Q: What does HSE06@PBE give for trigonal ordered Mg0.25Cd0.5Zn0.25S [P3m1, trigonal] (+0.5% equibiaxial strain in (0001))?
A: The theoretical smallest direct gap is 2.634 eV.

Q: What does GGA-PBEsol give for trigonal C5Si [P3m1, trigonal] (-0.75% equibiaxial strain in (0001))?
A: The hole mass (harmonic mean over directions) is 0.532 m_e, the energy relative to the unstrained cell is 2.152 meV/atom and the mean in-plane stress, positive in tension is -6.232 GPa.

Q: What does vdW-DF-cx give for orthorhombic BaPbHf2O6 [Amm2, orthorhombic]?
A: The energy of formation is -3.30 eV per atom.

Task: estimate the r2SCAN meta-GGA result for orthorhombic NbHfO4 [Cmmm, orthorhombic] (at the lattice parameters of NbTiO4).
Answer: density of states within about 0.2 eV of the Fermi level 0.344 states/eV per atom

Q: What does GGA-PBEsol give for Co2NiGe2Si [P3m1]?
A: The lattice constant a is 3.997 Å, the lattice constant c is 5.020 Å, the density is 8.364 g/cm³ and the mean distance to the nearest neighbour is 2.429 Å.

Q: What does GGA-PBEsol give for tetragonal InBi [P4/nmm, tetragonal] (remark: doubtful)?
A: The mean Fermi velocity is 6.643 10⁵ m/s.

Task: estimate the r2SCAN+rVV10 result for ZrWO5 [Pmc21] (remark: doubtful: it includes the strain energy of another functional's geometry).
Answer: energy of formation -2.65 eV per atom

Q: What does r2SCAN meta-GGA give for orthorhombic TiVSi2 [Pmm2, orthorhombic]?
A: The density of states within about 0.4 eV of the Fermi level is 0.634 states/eV per atom.

Task: estimate the GGA-PBEsol result for L11 NiCu (-2% equibiaxial strain in (0001)).
Answer: lattice constant a 2.424 Å, lattice constant c 12.36 Å, density 9.684 g/cm³, mean distance to the nearest neighbour 2.424 Å, shortest distance from Cu to its first shell of neighbours 2.424 Å and longest distance from Cu to its first shell of neighbours 2.490 Å

Task: estimate the GGA-PBEsol result for tetragonal ScTaGe2Te2 [P4mm, tetragonal].
Answer: density of states within about 0.2 eV of the Fermi level 0.273 states/eV per atom

Task: estimate the PBEsol+D3(BJ) result for monoclinic BiSbSeTe2 [P21/m, monoclinic] (remark: doubtful: it includes the strain energy of another functional's geometry).
Answer: energy of formation -0.19 eV per atom

Q: What does SevenNet-0 (machine-learned potential) give for hexagonal Ti3Co3Ge2Si [P-6, hexagonal] (-1% equibiaxial strain in (0001))?
A: The volume is 13.4 Å³ per atom.